Ag7AsAu8(111) slab (space group I4/mmm), slab: large; the study of adsorption in BEEF-vdW (on RPBE's structures); spread of the adsorption energy of COOH over BEEF-vdW's ensemble 0.20 eV
NiAu8 (space group I4/mmm), (301) surface, slab: large; the study of adsorption in BEEF-vdW (on RPBE's structures); spread of the adsorption energy of COOH over BEEF-vdW's ensemble 0.20 eV; spread of the adsorption energy of HCOO over BEEF-vdW's ensemble 0.22 eV; spread of the adsorption energy of COOH less that of HCOO over BEEF-vdW's ensemble 0.10 eV